Calculated properties

AB-type thermal ALD of Ir on the Ir(111) surface (A = Ir(hfac)(CO)<sub>2</sub>, B = HCOOH), doses: 10 Pa for 2 s then 100 Pa for 10 s, with 5 s purges, hfac: hexafluoroacetylacetonate / a mean-field microkinetic model on optB88-vdW//rev-vdW-DF2 (worse than guessing on published processes) (remark: this model missed its lab check; the model has no sink for the precursor's carbon, so any that stays limits growth; no growth of Ir, with solid C favoured; that may be false, as this functional puts deposition too far uphill; not yet steady) / net Ir growth per cycle (100 °C): 0.049 atoms/nm²